Calculated properties

When TiO2 (anatase, 8 f.u.) with Ti partially replaced by 1 Be and 2 Ta (space group P1, fully optimized lattice, most stable atomic arrangement found) is calculated with HSE06 on r²SCAN+rVV10 geometries (remark: not checked against measurements), the calculated band gap is 3.80 eV.

We ran HSE06 hybrid DFT on P21/c HfO2 co-doped with 6.25% Al and 3.12% Ce on the cation sublattice, charge-compensated by vacancies on 1.56% of O sites (σ = 0, single SQS configuration, Hf29Al2CeO63) (remark: not checked against measurements) and found that its calculated band gap (counting any defect levels) is 4.10 eV.

We ran rev-vdW-DF2 on molybdenum oxide tetrachloride [P-1, #2] (remark: has imaginary modes; on a k-mesh that can miss the band edges) and found that its calculated band gap is 1.37 eV.

We ran r2SCAN meta-GGA on rock salt-type Al0.83Sc0.17N:Gd (2.08% of cations) (σ = 0, single SQS configuration, Al39Sc8GdN48) (remark: the same calculation in HSE06 missed its lab check; 4f levels left out) and found that its calculated band gap (counting any defect levels) is 2.11 eV.

We ran HSE06 on r²SCAN+rVV10 geometries on h-BN-like Al0.75Sc0.25N with 8.33% Ga substitution on the cation sublattice, layers constrained to be planar (+3% biaxial strain relative to the wurtzite phase's (0001) plane, one Al32Sc12Ga4N48 SQS cell) (remark: this method missed its lab check) and found that its calculated band gap (counting any defect levels) is 2.99 eV.

We ran GGA-PBEsol on gadolinium-doped wurtzite AlN (8.33% of cation sites) ((0001) film, biaxial strain ε = -2%, one quasi-random cation arrangement in an Al44Gd4N48 cell) (remark: the same calculation in HSE06 missed its lab check; 4f levels left out) and found that its calculated band gap (counting any defect levels) is 3.51 eV.

We ran r²SCAN+rVV10 on In:ZrO2 in the antipolar Pbca phase, 12.5 cation% In, with compensating V_O on 3.12% of O sites (σ = 0, single SQS configuration, Zr28In4O62) (remark: not checked against measurements) and found that its calculated band gap (counting any defect levels) is 4.06 eV.

We ran HSE06 on r²SCAN+rVV10 geometries on a 4-layer stack of H-MoTe2 in AbA BcB CaC BcB stacking (sites lettered from the bottom, anions in capitals) (remark: not checked against measurements) and found that its calculated band gap is 1.36 eV.

We ran HSE06 on r²SCAN+rVV10 geometries on the 180° domain wall on (11-20) in wurtzite GaN (the armchair inversion boundary, at +3% biaxial strain across the polar axis) (remark: not checked against measurements; small changes of the gap are unreliable) and found that its calculated band gap (of a single domain, on the supercell's k-mesh) is 2.80 eV, its calculated band gap (with the walls, on the supercell's k-mesh) is 2.77 eV, its valence band edge relative to a single domain's is 0.04 eV and its conduction band edge relative to a single domain's is 0.01 eV.

When a parallel bilayer of CdI2-type ZnCl2 on H-MoTe2 in AbA CaB stacking (stacking notation starts at the bottom, capitals mark anions, common in-plane lattice imposed on the layers) is calculated with rev-vdW-DF2 with spin-orbit coupling (remark: not checked against measurements), the calculated band gap is 0.98 eV.

We ran HSE06 on r²SCAN+rVV10 geometries on polar orthorhombic Hf0.5Zr0.5O2 (space group 29) with cation-site Y at 6.25% and compensating O vacancies on 1.56% of the O sublattice ((111) film, +1% biaxial strain, Hf15Zr15Y2O63 SQS cell, homogeneous polarization switching via Pbcm with O crossing the cation planes) and found that its calculated band gap (at the transition state) is 4.93 eV.

We ran HSE06 on r²SCAN+rVV10 geometries on polar orthorhombic ZrO2 (space group 29) with cation-site Sc at 6.25% and compensating O vacancies on 1.56% of the O sublattice (film constrained in plane to the (111) net of the polar phase, biaxially strained by +3%, own lowest-energy orientation, alloy modeled by one Zr30Sc2O63 SQS) (remark: not checked against measurements; the best-oriented polar phase is strongly distorted) and found that its calculated band gap (counting any defect levels) is 5.07 eV.